At the HSE06 hybrid DFT level, CaTbScO4 [Pnma] (remark: 4f levels left out) shows a theoretical band-gap energy of 5.02 eV.
At the HSE06 hybrid DFT level, KAgTe [P63/mmc] shows a theoretical band-gap energy of 1.42 eV.
At the r2SCANh level, Sr16PdSn7O32 [P-1] shows a theoretical band-gap energy of 3.21 eV.
According to r2SCAN meta-GGA, Cs2Zn2BeTe4 [Ibam] has a theoretical band-gap energy of 2.32 eV.
According to HSE06 hybrid DFT, hexagonal La2O3 [P-3m1] has a theoretical band-gap energy of 5.29 eV. Experiment gives it a band gap of 6.0 eV (indirect, approximate).
At the DD-RSH-CAM with spin-orbit coupling level, SrYScO4 [Pnma] shows a theoretical band-gap energy of 6.53 eV.
According to HSE06 hybrid DFT, YWN3 [Ia-3] has a theoretical band-gap energy of 2.16 eV.
At the HSE06 hybrid DFT level, Nb7Mo4ReO32 [P1] shows a theoretical band-gap energy of 1.22 eV.
At the HSE06 hybrid DFT level, Nd3Sc2Ga3O12 [Ia-3d] (remark: 4f levels left out) shows a theoretical band-gap energy of 5.05 eV.
At the DD-RSH-CAM with spin-orbit coupling level, ScNb3O6 [P6322] shows a theoretical band-gap energy of 2.01 eV.
According to r2SCAN meta-GGA, AgPaO3 [Pnma] has a theoretical band-gap energy of 2.59 eV.
At the r2SCAN meta-GGA level, RbHfZr2TaN5 [P3m1] shows a theoretical band-gap energy of 0.00 eV.
At the G0W0 with spin-orbit coupling level, Ta3Sb5O16 [P1] shows a theoretical band-gap energy of 4.38 eV.
According to HSE06+D3, TlGaO2(OH)2 [P21/c] has a theoretical band-gap energy of 2.77 eV.
At the DD-RSH-CAM with spin-orbit coupling level, Ag4AlTe2I3 [I-4m2] shows a theoretical band-gap energy of 2.05 eV.
At the DD-RSH-CAM with spin-orbit coupling level, tungsten tetrafluoride (WF4) [Immm] shows a theoretical band-gap energy of 3.95 eV.
According to HSEsol, Y7Cu16Sc8GaTe32 [Cm] has a theoretical band-gap energy of 0.56 eV.
According to r2SCAN meta-GGA, Pd13Tl3 [Pmm2] has a theoretical band-gap energy of 0.00 eV.
At the HSE06 hybrid DFT level, silicon (Si) shows a theoretical band-gap energy of 1.13 eV. In the lab, it shows a band gap of 1.1 eV (diamond structure, 0 K).
According to HSE06 hybrid DFT, BiHf4Zr3O16 [P1] has a theoretical band-gap energy of 1.61 eV.
According to HSE06 hybrid DFT, K2SrTeI2 [Ibam] has a theoretical band-gap energy of 3.55 eV.
At the HSE06 hybrid DFT level, NaScHf2S6 [P-31m] shows a theoretical band-gap energy of 2.31 eV.
At the HSE06 hybrid DFT level, Na2MgSiS4 [I-42m] shows a theoretical band-gap energy of 4.32 eV.
At the GW (G0W0@r2SCAN) level, Ba6In2O9 [I4/m] (start: r²SCAN) shows a theoretical band-gap energy of 4.31 eV.